First-principles data

## reaction Zr(N(CH3)2)3* → Zr(N(CH3)2)2* + N(CH3)2* on Al-terminated D023-ZrAl3(110)
rev-vdW-DF2 results
Zr-N bond length in the transition state (breaking bond): 3.39 Å
transition-state imaginary-mode wavenumber with immobile slab atoms, sign dropped: 38 cm⁻¹
ΔZPE‡ (forward): -0.02 eV